Computed values

| compound | symmetry | system | functional | remark | result |
|---|---|---|---|---|---|
| Si(001)-(2×1) surface terminated with hydrogen except at the reaction site | - | band of the rock of SiH2 bonded to Ge and Si (mixed with the rock of SiH3 bonded to Si; motion of the slab's own bonds; one mode per cell) at the reacting site after the step Si2H6(g) → Si2H5* + H* (at the two atoms of one dimer (bare Si and bare Ge)), 2.4 nm² per periodic cell | rev-vdW-DF2 | the product may have lower forms; less sure, as it couples to atoms that were held | harmonic wavenumber 324 cm⁻¹ |
| amorphous In-Ga-Zn-O (In:Ga:Zn = 1:4:1) | - | O atom (bonded to 2 In and 1 Ga; to 2 In and 2 Ga without the defect; 2.42 Å from the defect) at an O vacancy (charge 0; the missing O was bonded to 1 In and 2 Ga; nearest metals Ga at 1.3 Å, Ga at 1.6 Å, In at 2.2 Å, In at 3.4 Å and Ga at 3.4 Å) | r²SCAN | such values missed their lab check; a learned potential made the glass | ¹⁷O C_Q 3.99 MHz; EFG tensor asymmetry 0.79 |
| Cu | Fm-3m, cubic | uniaxial tension along [100] superimposed on a constant hydrostatic pressure of 4 GPa, other stress components relaxed, stress and strain relative to the hydrostatic state | r²SCAN | past the first instability in r2SCAN | true axial stress σ_t under 10% tensile strain 11.5 GPa; true axial stress σ_t under 12.5% tensile strain 14.7 GPa; true axial stress σ_t under 15% tensile strain 17.8 GPa; true axial stress σ_t under 17.5% tensile strain 20.7 GPa; true axial stress σ_t under 20% tensile strain 23.4 GPa; true axial stress σ_t under 22.5% tensile strain 25.7 GPa |
| underdense amorphous InGaZnO4 of density 4.75 g/cm³ | - | O atom (bonded to 2 In and 1 Ga; 3.67 Å from the defect) at an O vacancy (charge 0; the missing O was bonded to 2 In and 1 Zn; nearest metals In at 1.8 Å, Zn at 2.2 Å, In at 2.5 Å, Ga at 3.3 Å and In at 3.6 Å) | HSE06 on r2SCAN geometries | such values missed their lab check; a learned potential made the glass; includes a lasting rearrangement of the glass | ¹⁷O C_Q 5.38 MHz |
| Mo2N | I4_1/amd, tetragonal | Cu interstitial | r²SCAN | not checked against measurements; the host's order may not be its lowest; the perfect host can distort, which makes this less sure; a lower, rearranged form of the interstitial may be missing | solution energy of Cu relative to bulk Cu 2.76 eV |
| uncharged 180° domain wall in an NbOI2-type monolayer of NbOI2 | - | started between two pairs of chains, two walls per 2 cells | GGA-PBEsol | not checked against measurements; the wall may be at a saddle, and functionals differ widely | wall line energy γ_DW (negative values indicate a preference for stripes) -0.03 meV/Å; maximum polar displacement between domain walls normalized to the single-domain value 0.95 |
| polar Pca2₁ ZrO2 with cation-site fractions of 3.12% Sc and 3.12% Ta | - | zero external stress, one Zr30ScTaO64 SQS supercell, one domain, index 1 for the long axis and 3 for the polar axis, pointing along P relative to fluorite | r²SCAN | not checked against measurements | piezoelectric stress constant e33 -1.49 C/m²; piezoelectric stress constant e31 -2.07 C/m²; piezoelectric stress constant e32 -1.91 C/m²; piezoelectric stress constant e15 -0.33 C/m²; piezoelectric stress constant e24 0.73 C/m² |
| CCHCHC(C)C on Ru(0001) | - | - | r2SCAN+rVV10//rev-vdW-DF2 | the same calculation in rev-vdW-DF2 missed its lab check | formation energy w.r.t. CH4(g) + H2(g) 7.13 eV |
| elementary step *SiBrI2 → *SiI2 + *Br on the Si/Ti-terminated (131) facet of TiSi2 (C54 structure, a < b < c) | - | - | harmonic transition-state theory on r2SCAN+rVV10//rev-vdW-DF2 | the same calculation in rev-vdW-DF2 missed its lab check on barriers | log10 of the forward rate constant in s⁻¹ at 200 °C 10.6; log10 of the forward rate constant in s⁻¹ at 300 °C 10.9; log10 of the forward rate constant in s⁻¹ at 400 °C 11.1; log10 of the reverse reaction rate per site in s⁻¹ at unit coverages and 300 °C 6.8 |
| fluorite-type CoSi2 | - | Ir incorporated on the Co sublattice | GGA-PBEsol | not checked against measurements | diagonal component of the isotropic elastic dipole tensor, P_11 = P_22 = P_33 (positive for lattice expansion) 9.7 eV |
| a-SiCN:H with 39 at.% H (modeled as Si36N22C28H54) | - | reaction Si-H + HCl → Si-Cl + H2 of one molecule with one Si-H bond, H bound to 1 Si is displaced from Si with 2 H and 2 C ligands, at a single representative 1.49 Å bond | r2SCAN+rVV10 | this method missed its lab check on reaction energies; the glass is a bond-switching model | overall reaction energy from the separated molecule and glass to the reacted glass and gaseous by-product (negative if exothermic) -0.96 eV |
| (0001) face of beta-Si3N4 carrying 6.0 NH2 sites and 6.0 NH sites per nm² | - | band of the rock of CH3 bonded to C (mixed with the C-C stretch of CH2 bonded to C and Si; C-C stretch of CH3 bonded to C; the lower in wavenumber of 2 such; one mode per cell) at the reacting site after the step N-H* + Si(nPr)Cl3 → N-Si(nPr)Cl2* + HCl, 1.5 nm² per periodic cell | rev-vdW-DF2 | such values missed their lab check in r2SCAN+rVV10; the product may have lower forms | harmonic wavenumber 883 cm⁻¹ |
| slab model of the tetragonal ZrO2 (101) surface (P42/nmc, free-standing, 5 cation layers) | - | reference cell for hkl: 3.6 × 3.6 × 5.2 Å, adsorbate loading per face: 1 HCl per 45 Å² | PBEsol on r2SCAN+rVV10 geometries | not checked against measurements | E_surf (mean of both faces, relative to the crystal and free HCl at 0 K) 0.54 J/m²; E − E_ref (ref.: bulk monoclinic P21/c with isolated HCl at 0 K) 230.7 meV per cation; bulk energy of the parent phase with respect to monoclinic P21/c bulk 78.7 meV per cation; binding energy per adsorbed HCl relative to the pristine film (negative for favorable binding) -1.860 eV |
| amorphous indium-zinc oxide (5:1 In:Zn) | - | In atom (bonded to 6 O; 3.01 Å from the defect) at an O vacancy holding two H (charge +2; as one H on metal and a hydroxyl; the missing O was bonded to 4 In and 1 Zn; nearest metals Zn at 2.0 Å, In at 2.3 Å, In at 2.6 Å, In at 2.7 Å and In at 2.8 Å) | r²SCAN | not checked against measurements; a learned potential made the glass; without the cell's charged background, about 0.2 eV higher per unit of positive charge; with the core hole its sign may differ | initial-state In 1s core-level shift (CLS) from the mean In binding energy in the defect-free film 0.33 eV; initial-state In 1s core-level binding energy shift relative to the same atom in the defect-free structure 0.20 eV |
| amorphous In-Ga-Zn oxide (In:Ga:Zn = 2:1:1) | - | O atom (bonded to 1 In, 1 Ga and 1 Zn; 4.00 Å from the defect) at interstitial H (charge -1; as a hydroxyl; nearest metals Zn at 2.4 Å, Zn at 2.5 Å, In at 2.6 Å, In at 2.8 Å and In at 3.0 Å) | r²SCAN | such values missed their lab check; a learned potential made the glass; metals trap two of the electrons, and in HSE06 such forms are almost never as stable as charge +1 | ¹⁷O C_Q 4.73 MHz; EFG tensor asymmetry 0.58 |
| Al(CH3)Cl2 on Mo(111) | - | - | r2SCAN+rVV10//rev-vdW-DF2 | the same calculation in rev-vdW-DF2 missed its lab check on binding energies | Gibbs adsorption energy within the harmonic approximation at 200 °C and 10 Pa -2.65 eV; Gibbs adsorption energy within the harmonic approximation at 300 °C and 10 Pa -2.37 eV; Gibbs adsorption energy within the harmonic approximation at 400 °C and 10 Pa -2.09 eV |
| hydrogenated a-Si containing 10 atomic percent hydrogen (represented by H12Si108) | - | reaction Si-H + H2O → Si-OH + H2 of one molecule with one Si-H bond, arithmetic mean across 3 typical bonds | r2SCAN+rVV10 | barely checked against measurements; a learned potential made the glass; probably about 0.2 eV too low, to judge by coupled cluster on molecules | barrier to reaction from the molecule's energetically most favourable state beside the bond 1.16 eV |
| cleavage of hydrogen from surface-bound CH3CCH3, with CH3CCH2 and H both staying adsorbed, on NiSi2(111) terminated by silicon | - | - | RPBE//rev-vdW-DF2 | not checked against measurements | Δ_rE for separately adsorbed species -0.41 eV |
| Ga-O bond cleavage by H3PO4 in aqueous solution in Ga(OH)2(H2O)-OSn(OH)3 (a cluster model for In, Ga, Zn or Sn oxides such as IGZO or ITO) | - | plus 3 explicit H2O, etchant conc. 1 M, route beginning with attachment of the incoming group to the metal | LC-ωPBE-D3(BJ)/SMD//B3LYP-D4 | this method missed its lab check; the change with temperature is unreliable; rough, as its top isn't a saddle; the metal has fewer neighbors than in many solids, so may react far more easily than its film; the metal may hold too few waters; ωB97M-V's barriers on metals are below measured ones; forms with a further bridge, which can be much lower, were left out | log10 of the Eyring rate constant per bond (s⁻¹) at 80 °C and 1 M etchant 7.6; log10 of the Eyring rate constant per bond (s⁻¹) at 160 °C and 1 M etchant 8.7 |
| (111) surface of cubic bixbyite Y2O3, initially clean, after substitution of 2 Cl for each of 1.5 O atoms per nm² | - | 1.94 nm² slab cell | r2SCAN+rVV10 | from a provisional projection | Cl-Y ICOHP (avg.), added Cl attached to 3 Y -2.29 eV; ICOBI-derived mean bond order of Cl–Y bonds formed by added Cl having 3 Y in the first coordination shell 0.33 |
| (101) surface of α-cristobalite SiO2 with 4.9 Q³ silanols/nm² | - | band of the N-C stretch of CH2 bonded to C and N (mixed with the N-C stretch of CH3 bonded to N; skeletal bend at Hf bonded to three N and two O; the higher in wavenumber of 2 such; one mode per cell) at the reacting site after the step O-H* + Hf(NEtMe)4 → O-Hf(NEtMe)3* + HNEtMe, 1.6 nm² per periodic cell | r2SCAN+rVV10 | not checked against measurements; the product may have lower forms | IR band intensity per simulation cell (electric field along the surface normal) 25 km/mol |
| the aqueous equilibrium [NbO(C6H5O2)(OH)2(H2O)] ⇌ [NbO(C6H4O2)(OH)2(H2O)]⁻ + H⁺ | - | ligand, in any protonation state: catecholate | ωB97M-V/C-PCM//B3LYP-D4 with no outer waters and a literature proton hydration energy | the same calculation in ωB97M-V/SMD missed its lab check | ionisation constant pKa at 25 °C -1.5 |
| amorphous Al2O3 with 7.2 OH per nm² | - | C atom (in a molecule with no bond to the surface; bonded to 3 H and Si; C-Si 1.86 Å; one of 2 alike) of intact adsorbed SiMe3Cl, coverage 0.90 per nm² | r2SCAN+rVV10 | one small patch, and a learned potential made the glass; the surface is metastable, as it has a lower form; at best metastable, as a reacted form is lower | d(C–H) 1.09 Å; height along the surface normal, measured from the adsorbate-free slab's topmost heavy atom 0.6 Å |
| B-O bond cleavage in [BF2(OH)-OH]⁻ by HF in aqueous solution | - | 3 additional explicit water molecules, 1 M etchant, dissociative pathway | DLPNO-CCSD(T)/CBS//B3LYP-D4 plus ωB97M-V/SMD solvation | this method missed its lab check; the change with temperature is unreliable; rough, as its top isn't a saddle | log10 of the Eyring rate constant per bond (s⁻¹) at 80 °C and 1 M etchant 2.5 |